Calculated properties

Task: estimate the DFT-HSE06 result for ordered In0.2Ga0.6Al0.2N in R3m (-1.6% biaxial strain parallel to (0001)).
Answer: length of lattice vector a 3.174 Å, lattice parameter c 40.09 Å, density 5.995 g cm⁻³, mean distance to the closest neighbouring atom 1.934 Å, d_min(Ga–first shell) 1.914 Å and longest Ga bond length in the first coordination shell 1.951 Å

Q: What does DFT-PBEsol give for AgCu2Al in Pmm2?
A: The N(E) within ~0.2 eV of E_F is 0.269 states/eV per atom, the mean Fermi velocity ⟨v_F⟩ is 10.68 10⁵ m/s, the isotropic shear modulus μ (Hill approximation) is 34.86 GPa, the Young's modulus E in the Hill approximation is 96.29 GPa, the direction-averaged Drude plasma frequency is 8.188 eV and the (ρλ)_avg over directions is 8.291 10⁻¹⁶ Ω m².

Task: estimate the PET-OMat-S (machine-learned potential) result for SrPb2Bi in P4/mmm (-0.8% biaxial strain parallel to (110)) (remark: without LO-TO splitting).
Answer: ω_max(Γ) 116 1/cm

Q: What does SevenNet-0 (machine-learned potential) give for Ti4In3 in P6/mmm?
A: The enthalpy of formation is 0.0 eV/atom.